DFT results

Formula  Symmetry  System  Functional  Atomic volume [Å^3/atom]
Ba1 Cd3 Pd2  P6/mmm  treated as non-magnetic  r2SCAN meta-GGA  23